Calculated properties

Calculations on orthorhombic LiTlSSe (space group #24) with DFT-PBEsol yield a lowest optical phonon frequency at Γ (imaginary shown as negative) of 48.70 cm^-1.